| crystal | system | functional | remark | result |
|---|---|---|---|---|
| hydroxylated monoclinic ZrO2(-111), with 4.5 bridging OH per nm² | HfCl4 adsorbed on a full inhibitor layer of butanethiol (bound by BuSH + OH* → C4H9S* + H2O; 3.0 per nm²), 1.33 nm² cell | transition-state theory on r2SCAN+rVV10 | not checked against measurements; with estimated vibrations | activation energy for molecular desorption from the Arrhenius equation at 250 °C 2.44 eV; base-10 logarithm of the Arrhenius A factor for non-dissociative desorption in s⁻¹ at 250 °C 17.3; log10 of the rate coefficient for molecular desorption in s⁻¹ at 150 °C -11.9; log10 of the rate coefficient for molecular desorption in s⁻¹ at 250 °C -6.3; log10 of the rate coefficient for molecular desorption in s⁻¹ at 350 °C -2.5 |
| OH-terminated amorphous Al2O3 (7.2 OH nm⁻²) | Mo(CO)6 adsorbed on a full inhibitor layer of CF3COOH (bound by CF3COOH + OH* → C2O2F3* + H2O; 3.6 per nm²), less one molecule per cell,, 1.11 nm² of surface per supercell | transition-state theory on r2SCAN+rVV10 | not checked against measurements; one patch of a glass that a learned potential made; the slab has a lower form; with estimated vibrations | activation energy for molecular desorption from the Arrhenius equation at 250 °C 1.00 eV; base-10 logarithm of the Arrhenius A factor for non-dissociative desorption in s⁻¹ at 250 °C 16.7; log10 of the rate coefficient for molecular desorption in s⁻¹ at 150 °C 4.7; log10 of the rate coefficient for molecular desorption in s⁻¹ at 250 °C 7.0; log10 of the rate coefficient for molecular desorption in s⁻¹ at 350 °C 8.6 |
| amorphous Ta2O5 with 4.7 OH per nm² | HfCl4 adsorbed on a full inhibitor layer of acetic acid (bound by AcOH + OH* → C2H3O2* + H2O; 3.9 per nm²), less one molecule per cell,, 1.27 nm² cell | transition-state theory on HSE06-D3(BJ)//r2SCAN+rVV10 | not checked against measurements; one patch of a glass that a learned potential made; the slab has a lower form; with estimated vibrations | activation energy for molecular desorption from the Arrhenius equation at 250 °C 2.15 eV; log10 of the rate coefficient for molecular desorption in s⁻¹ at 150 °C -8.2; log10 of the rate coefficient for molecular desorption in s⁻¹ at 250 °C -3.3; log10 of the rate coefficient for molecular desorption in s⁻¹ at 350 °C 0.0 |
| Cu2O(100) slab with 5.6 bridge-bonded OH per nm² (native Cu oxide model) | H2O adsorbed on a full inhibitor layer of bis(dimethylamino)dimethylsilane (bound by SiMe2(NMe2)2 + H* → SiC4H12N* + C2H7N; 1.4 per nm²), 1.43 nm² of surface per supercell | transition-state theory on r2SCAN+rVV10 | this method missed its lab check on layers' densities and losses | activation energy for molecular desorption from the Arrhenius equation at 250 °C 0.58 eV; base-10 logarithm of the Arrhenius A factor for non-dissociative desorption in s⁻¹ at 250 °C 16.1; log10 of the rate coefficient for molecular desorption in s⁻¹ at 150 °C 9.1; log10 of the rate coefficient for molecular desorption in s⁻¹ at 250 °C 10.5; log10 of the rate coefficient for molecular desorption in s⁻¹ at 350 °C 11.3; log10 of the rate coefficient for molecular desorption in s⁻¹ at 450 °C 12.0 |